DFT results

(010) AcTe3 surface (Cmcm) by r²SCAN+rVV10 -> work function 5.36 eV
Zr2Rh2N (P-3m1), (01-13) surface by r2SCAN -> work function 3.57 eV
ScNb2O6 (P21/c), (10-1) surface by r2SCAN -> work function 4.38 eV
(011) NiOs2RhTa2 surface (Pmma), NSP calculation by PBEsol -> work function 4.04 eV
(02-21) AgPt7Y6 surface (R-3) by r2SCAN -> work function 3.37 eV
(10-11) Ir2Ni9Zn surface (P-3m1) by r2SCAN -> work function 4.67 eV
(10-12) BiIn2 surface (P63/mmc) by r²SCAN+rVV10 -> work function 4.10 eV
(331) PbPd2Sm surface (Fm-3m) by r2SCAN -> work function 3.78 eV